First-principles data

* nitrogen vacancy near the Si3N4/GaN(1-100) interface, a-Si3N4 side, 4.1 Å from interface 2, site with 3 Si nearest neighbors: HISS (remark: one site in one model; one charge is only metastable; the same calculation in HSE06 missed its lab check) energy of the +1/0 transition level relative to the valence-band edge of GaN 4.23 eV, energy of the +1/-1 transition level relative to the valence-band edge of GaN 4.25 eV, energy of the 0/-1 transition level relative to the valence-band edge of GaN 4.26 eV
* diamond-cubic Ge (Fd-3m), complex of the F interstitial and substitutional As, at the measured lattice, charge 0, C3v symmetry, local vibrational mode: the only one, mainly a stretch of Ge-F: HSE06 hybrid DFT (remark: the cell may be too small) harmonic vibrational frequency (64-site supercell, single k-point) 337 cm^-1
* non-crystalline ZrSiO4, reaction Zr-O + NH3 → Zr-NH2 + H-O of one molecule with one Zr-O bond, at one 1.93 Å bond picked for a low transition state and for a low product, with the attacked Zr bonded to 7 O, and the leaving O to 2 Zr at an angle of 116° to the bond, in the product: r2SCAN+rVV10 (remark: a learned potential made the glass; other bonds change too; the attacked bond doesn't fully break) Bader charge on the attacked Zr atom 2.64 e, net Bader charge on the departing O -1.31 e, Bader effective charge of the N atom originating from the molecule -1.38 e, QTAIM charge of the transferred H atom 0.68 e
* RhAl (Pm-3m), Sc diffusion via vacancies, on the Rh sublattice, in a pair with one Rh vacancy: r2SCAN meta-GGA q_Bader(Sc) at the transition state 1.34 e, transition-state scandium magnetic moment 0 μB, V_rel (saddle point) 11.8 Å^3, closest Sc-Al contact in the saddle-point configuration 2.64 Å, closest Sc-Rh contact in the saddle-point configuration 2.83 Å
* amorphous In-Ga-Zn oxide (In:Ga:Zn = 10:1:1), O atom (bonded to 4 In at 2.15 to 2.24 Å), defect-free, quenched sample 7: r2SCAN with semicore states (remark: such values missed their lab check; a learned potential made the glass) ¹⁷O quadrupole coupling constant (C_Q) 1.40 MHz
* ZnO (P63mc), Zn vacancy at the a-type threading edge dislocation, Burgers vector 1/3⟨11-20⟩, line along [0001], glide plane (1-100), core structure: 8 ring, one defect per 10.4 Å of line: r2SCAN meta-GGA (remark: this method missed its lab check in Si; the core shifts or is rebuilt, so it depends on the defects' spacing) dislocation binding energy for a Fermi level 0.18 eV above the valence band maximum, positive if attractive 2.46 eV, dislocation binding energy for a Fermi level 1.19 eV above the valence band maximum, positive if attractive 2.07 eV
* wurtzite-type AlN(0001) capacitor with O-terminated IrO2(101) electrodes at zero bias, 8 cation planes thick, rutile IrO2 strained to fit the film, single domain, polarized from bottom to top, with one N vacancy in the outermost layer at the top interface, one per 50 Å², neutral cell, planes counted from the interface that the polarization points away from: r2SCAN+rVV10 (remark: not checked against measurements; an electrode reconstructed) layer-averaged cation Bader charge (cation layer 7) 2.27 e, layer-averaged cation Bader charge (cation layer 8) 2.23 e
* amorphous InGaZnO4, O atom (bonded to 2 In, 1 Ga and 1 Zn; 2.90 Å from the defect) at interstitial H (charge -1; as H on metal; nearest metals Zn at 1.6 Å, In at 1.9 Å, Zn at 2.5 Å, Ga at 3.5 Å and Ga at 3.5 Å): r2SCAN meta-GGA (remark: not checked against measurements; a learned potential made the glass; usually not the lowest form at this charge; without the cell's charged background, about 0.2 eV higher per unit of positive charge; with the core hole its sign may differ) O 1s XPS binding energy shift (initial-state approximation) referenced to the mean of all O sites in the defect-free film 0.65 eV, defect-induced initial-state shift in the O 1s binding energy of the same atom 0.05 eV
* densified amorphous SiO2, reaction Si-O + NH3 → Si-NH2 + H-O of one molecule with one Si-O bond, at one 1.62 Å bond picked as typical, with the attacked Si bonded to 4 O, and the leaving O to 2 Si at an angle of 125° to the bond: r2SCAN+rVV10 (remark: this method missed its lab check on reaction energies; the glass is a bond-switching model; other bonds change too) product-state energy with the free molecule plus empty glass as the zero of energy (negative = more stable) 1.26 eV
* O vacancy with added 2 H near the interface of SiO2 on Si(001) (model 3), 0.4 Å deep in a-SiO2, measured from interface 1: HISS (remark: one site in one model; shallow levels aren't counted) thermodynamically stable charge state across the entire band gap of Si 0.00 e
* gaseous Ru(C4H6)(CO)2, name: (butadiene)dicarbonylruthenium: binary-encounter-Bethe (BEB) theory on G0W0 levels//ωB97X-D3(BJ) (remark: not checked against measurements) maximum total electron-impact ionization cross section 23.1 Å², electron impact energy at maximum σ_ion 78 eV
* decomposition of Zr(CH3)Cl3* to ZrCl3* + CH3* on D0₂₃-structured (I4/mmm) ZrAl3(110) with Al termination: RPBE//rev-vdW-DF2 (remark: the saddle has no imaginary mode on a rigid slab) activation energy from the adsorbed reactant 0.51 eV
* aqueous cleavage of the Si-Ge bond of SiH-Ge at a corner of a ten-atom cage cut from silicon and capped with H, as on a (111) face, with Si elsewhere (a cluster model of SiGe) by HF, 3 extra explicit H2O, [etchant] = 1 M, associative pathway: ωB97M-V/SMD//B3LYP-D4 (remark: this method missed its lab check) Gibbs free energy of association of the separated reactants into the reactant complex at 25 °C 27.9 kJ mol⁻¹, free energy of TS1 (Si–F formation with H transfer) relative to the isolated reactants at 25 °C 84.1 kJ mol⁻¹, G(first intermediate, adduct) − G(separated reactants) at 25 °C 80.5 kJ mol⁻¹, Gibbs free energy change at 25 °C from the separated reactants to the second intermediate, with the bond broken and a new group bonded to the central atom 84.9 kJ mol⁻¹, Gibbs free energy change at 25 °C from the isolated reactants to the third transition state (transfer of hydrogen) 88.7 kJ mol⁻¹, Gibbs energy ΔG of the post-reactive complex relative to the reactants at infinite separation (25 °C) -8.3 kJ mol⁻¹
* the reactant complex of the gas-phase protolysis SiCl(OH)3 + H2O → Si(OH)4 + HCl, singlet: PBE0-D3(BJ)//ωB97X-D3(BJ) (remark: not checked against measurements) enthalpy at 298 K with respect to the infinitely separated reactants -29.5 kJ mol⁻¹
* Mn-for-Ni substitution at the coincidence-type interphase boundary between (110)-oriented NiAl and (0001)-oriented Ru, areal solute density 1/0.93 nm⁻², commensurate 8:15 surface cells, θ = 30°, ε(Ru) = -0.2%, -2.2%: r2SCAN meta-GGA (remark: this method missed its lab check; an idealized interface, with no sites tried inside the Ru; the conductor would break within itself first) ΔW_sep per solute atom (Rice-Wang), solute on the Ru fracture surface, negative for embrittlement 0.69 eV, ΔW_sep per unit area, solute staying with the Ru slab on separation 0.12 J/m2
* 2H-MoSe2, Ir substitutional on Mo: HSE06 hybrid DFT (remark: a charge may not be stable; a lower state may be missing; a further charge may be stable) lowest thermodynamically stable charge state -1 e
* 3C-GaP, Mo substitutional on Ga, energetically preferred configuration in each charge state: DD-r2SCAN (remark: not checked against measurements) isotropic elastic dipole in charge state +1 with the Fermi level at the VBM (positive for lattice expansion) 2.6 eV
* cubic Y2O3, complex of a F substitutional on O and a Ca substitutional on Y, charge +1, spin 1/2, on the Y site with 6 O at a mean 2.28 Å, about C1 symmetry, nucleus: Y with 6 O at 2.22 to 2.31 Å, 2.31 Å from the atom with the most spin: HSE06 hybrid DFT (remark: the isotropic part lacks core polarization) smallest-magnitude principal component of A(⁸⁹Y) 6.90 MHz, yttrium-89 principal hyperfine coupling of intermediate magnitude 7.55 MHz, yttrium-89 principal hyperfine coupling of greatest magnitude 7.68 MHz
* gas-phase ligand exchange Ir(Me-amd)(CO)2 + Si2H6 → IrH(CO)2 + CH3NC(CH3)N(CH3)SiH2SiH3, Me-amd: N,N'-dimethylacetamidinate: PW6B95-D3(BJ)//ωB97X-D3(BJ) (remark: not checked against measurements) H(TS) − ΣH(isolated starting reactants) at 298 K for step 2 of 2 on the singlet path 45.9 kJ mol⁻¹
* aqueous TaO(OH)2-OTaO(OH)2 + HF reaction (Ta–O cleavage, Ta2O5 cluster model), 1 M etchant, 2 more waters treated explicitly, bond from the metal to the incoming group forms first: ωB97M-V/C-PCM//B3LYP-D4 (remark: this method missed its lab check; the vibrations don't confirm a saddle; includes the metal's uptake of water; the metal may hold too few waters; forms with a further bridge, which can be much lower, were left out) ΔG of TS2 vs. separated reactants (Ta–O cleavage, 25 °C) -54.5 kJ mol⁻¹
* corundum (Al2O3), Fe interstitial, μ_tot(q = +2) = 0 μB, μ_tot(q = +1) = 1 μB, q = +1 in a metastable atomic configuration: HSE06 hybrid DFT (remark: the spin is unsure; a lower electronic state was found; such values missed their lab check) structural relaxation energy of the q = +2 state from the atomic positions of the q = +1 state 1.61 eV, SHR in charge state +2, from the geometry of charge state +1 19, accepting-mode phonon energy ħΩ for charge state +2, along the +2/+1 configuration coordinate 78 meV, structural relaxation energy of the q = +1 state from the atomic positions of the q = +2 state 1.65 eV, SHR in charge state +1, from the geometry of charge state +2 20, accepting-mode phonon energy ħΩ for charge state +1, along the +2/+1 configuration coordinate 76 meV
* clean In0.5Ga0.5As(110) surface, etch step *AsH + HBr(g) → Br (on 1 In) + *AsH-H (HBr splitting its H-Br bond; once the site has reacted with 1 HBr), simulation cell of 1.46 nm²: transition-state theory on HSE06-D3(BJ)//r2SCAN+rVV10 (remark: not checked against measurements; a barrierless path may exist; a lower path may exist; the alloy is an ordered stand-in) log10 of the elementary-step rate per free surface site in s⁻¹ from the gas at p = 1 Torr and T = 250 °C 2.1, log10 of the elementary-step rate per free surface site in s⁻¹ from the gas at p = 1 Torr and T = 600 °C 2.7, base-10 logarithm of the first-order rate constant in s⁻¹ for reaction of the adsorbed reactant at 25 °C -1.1, base-10 logarithm of the first-order rate constant in s⁻¹ for reaction of the adsorbed reactant at 250 °C 5.1, base-10 logarithm of the first-order rate constant in s⁻¹ for reaction of the adsorbed reactant at 600 °C 8.4
* *(CH3)3CNH2 → *CH3C(CH2)(CH3)NH2 + *H on C6H6*-precovered Mo(110), 1.7 C6H6* nm⁻², in-plane cell area 1.75 nm²: harmonic transition-state theory on optB88-vdW//rev-vdW-DF2 (remark: the same calculation in rev-vdW-DF2 missed its lab check on clean surfaces' barriers; any barrier to entering the layer is left out; may be too fast, as any rise to the separated fragments isn't counted) log10 of the reactive sticking probability at 300 °C, assuming no blocking by the layer 0.0
* cubic BAs (F-43m), complex of the H interstitial and an As-on-B antisite defect, charge +1, atom: As with 3 B at 2.04 to 2.06 Å and 1 As at 2.35 Å, bonded to the defect's own As: HSE06 ΔSCF on r2SCAN geometries (remark: such values missed their lab check; one k-point can split like atoms by about 0.3 eV) As 3d core-level binding energy shift from the defect-free crystal 0.82 eV
* gas-phase reaction Mo(MeCp)(CO)(NO) + C6H5OH → MoH(OC6H5)(MeCp)(CO)(NO), second reactant: a molecular model of a phenolic hydroxyl; surface modeled: an oxidised carbon mask, or a resist: ωB97X-D3(BJ) entropy of activation at 298 K with respect to the free reactants (singlet channel, 1 bar standard state) -189.6 J/(mol K), zero-point energy of the singlet transition state relative to the separated reactants -9.4 kJ mol⁻¹
* Ge dangling bond with two Ge and one O back bonds near the Ge(001)/HfO2 interface, 0.4 Å into the Ge from interface 2, the lower (001) face of Ge against HfO2, total charge 0, reaction: Ge• + H2O → Ge-OH + H: r2SCAN meta-GGA (remark: one path at one site in one model; the released atom ends up bonded, not free; may include a change elsewhere in the stack; the climb out of an intermediate well exceeds this barrier; more than one step, with one saddle converged; not checked against measurements) ETS − EFS 0.24 eV
* amorphous La2O3, reaction La-O + H2 → La-H + H-O of one molecule with one La-O bond, at one 2.44 Å bond picked for a low transition state, with the attacked La bonded to 6 O, and the leaving O to 4 La at angles of 90°, 119° and 137° to the bond: rev-vdW-DF2 on r2SCAN+rVV10 geometries (remark: barely checked against measurements; a learned potential made the glass; probably about 0.2 eV too low, to judge by coupled cluster on molecules; the search is unsure in glasses with a metal; the attacked bond doesn't fully break) E(TS) − E(free molecule) − E(empty glass) 0.18 eV, activation energy relative to the molecule's lowest-energy state next to the bond 0.12 eV
* amorphous InGaO_x (In/Ga = 3/1), O atom (bonded to 3 In; 2.28 Å from the defect) at an O vacancy holding two H (charge 0; as two H on metals; the missing O was bonded to 2 In and 2 Ga; nearest metals Ga at 1.8 Å, In at 2.3 Å, Ga at 2.5 Å, In at 2.6 Å and Ga at 3.5 Å): r2SCAN meta-GGA (remark: such values missed their lab check; a learned potential made the glass) ¹⁷O quadrupole coupling constant (C_Q) 6.27 MHz, asymmetry parameter η of the electric field gradient tensor 0.33
* diffusion of the interstitial C along the coincidence interface of tetragonal MoSi2(110) with N-terminated WC-type TaN(0001), 4:9 lattice match, 0.1° rotation, strains of 2.8% and 2.5% in TaN: RPBE (remark: the same calculation in r2SCAN missed its lab check; an idealized interface; metastable, as the host can rebuild around the defect; some host atoms leave their sites in the lowest form) E_seg relative to the same defect in bulk MoSi2 (negative = bound) -2.90 eV
* elementary step Al(CH3)3* → Al(CH3)2* + CH3* over the Al termination of RuAl(100) in the presence of preadsorbed fluorine (13.0 atoms/nm²), in-plane cell area 1.07 nm²: RPBE//rev-vdW-DF2 (remark: the surface itself rearranges; the layer rearranges into a higher form than its reference, and a lower one may exist; an earlier saddle may be higher) reverse barrier height, Eb,rev, from products at infinite separation on the surface 1.01 eV
* clean Ag(111), reaction NH3 → NH2* + H* (dissociative adsorption), A = 1.15 nm² per surface cell: r2SCAN+rVV10 ZPE(TS) − ZPE(adsorbed state) -0.26 eV, ZPE correction to the apparent activation barrier, measured from the separated reactants -0.18 eV, ZPE correction to the adsorption energy of the unreacted adsorbed state 0.07 eV, zero-point correction to ΔE_rxn, from the separated reactants to the product -0.11 eV
* AlN (P63mc), ordered alloy with Y on 1 of 2 Al sites, wurtzite structure, neutral AlYN2 cell of symmetry P3m1, Y fills whole (0001) planes: r2SCAN meta-GGA (remark: good to about 1 Å³) (V_alloy − V_host) per Y atom 15.5 Å^3